Calculated properties

With r²SCAN, we obtain for Hf3ZnC2 in P63/mmc (remark: the magnetic order is undecided) a maximum atomic magnetic moment μ_max of 0.05 μ_B, a Js of 0.06 T and an absolute DOS spin polarization at EF of 27 %. Calculations on NiRuTa₂ in Cmcm with r²SCAN (remark: the magnetic order is undecided) yield a maximum atomic magnetic moment μ_max of 0.13 μ_B, a Js of 0.04 T, an absolute DOS spin polarization at EF of 22 % and an energy gain of the FM state over the most stable alternative spin configuration of 1 meV per magnetic atom. Calculations on Ca2MnIn2As2Te2 in P63/mmc with r2SCAN+rVV10 yield a maximum atomic magnetic moment μ_max of 4.47 μ_B, a Js of 0.00 T and an energy gain of the FM state over the most stable alternative spin configuration of -6 meV per magnetic atom. With r²SCAN, we obtain for EuOs2P2 in I4/mmm a maximum atomic magnetic moment μ_max of 6.77 μ_B, a Js of 0.91 T, an absolute DOS spin polarization at EF of 39 % and an energy gain of the FM state over the most stable alternative spin configuration of 11 meV per magnetic atom. With r²SCAN, we obtain for Fe₂Si₂Tm in I4/mmm (remark: 4f moments left out) a maximum atomic magnetic moment μ_max of 2.56 μ_B, a Js of 0.76 T, an absolute DOS spin polarization at EF of 7 % and an energy gain of the FM state over the most stable alternative spin configuration of 41 meV per magnetic atom. With r2SCAN+rVV10, we obtain for Ba₂Cr₄NaP₄ in I4mm a maximum atomic magnetic moment μ_max of 2.93 μ_B, a Js of 0.00 T, an absolute DOS spin polarization at EF of 0.00 % and an energy gain of the FM state over the most stable alternative spin configuration of -186 meV per magnetic atom. With r²SCAN, we obtain for Gd2Ge2O7 in Fd-3m a maximum atomic magnetic moment μ_max of 6.80 μ_B, a Js of 0.00 T and an energy gain of the FM state over the most stable alternative spin configuration of -4 meV per magnetic atom. With r²SCAN, we obtain for C₆Ga₃Hf₉InSbZr in P3m1 (remark: the magnetic order is undecided) a maximum atomic magnetic moment μ_max of 0.44 μ_B, a Js of 0.03 T, an absolute DOS spin polarization at EF of 2 % and an energy gain of the FM state over the most stable alternative spin configuration of 0.0 meV per magnetic atom. With r²SCAN, we obtain for Cr₃NTa₃ in Fd-3m a maximum atomic magnetic moment μ_max of 0.78 μ_B, a Js of 0.09 T and an absolute DOS spin polarization at EF of 54 %. With GGA-PBEsol, we obtain for KO₅V₂ in P2₁/m a maximum atomic magnetic moment μ_max of 0.32 μ_B, a Js of 0.00 T and an energy gain of the FM state over the most stable alternative spin configuration of -6 meV per magnetic atom. Calculations on Ga₆MnTa in P4/mmm with r²SCAN yield a maximum atomic magnetic moment μ_max of 3.37 μ_B, a Js of 0.00 T, an absolute DOS spin polarization at EF of 0.00 % and an energy gain of the FM state over the most stable alternative spin configuration of -56 meV per magnetic atom. Calculations on MnV2O7 in R-3 with r2SCAN+U yield a maximum atomic magnetic moment μ_max of 2.55 μ_B, a Js of 0.00 T and an energy gain of the FM state over the most stable alternative spin configuration of -1 meV per magnetic atom.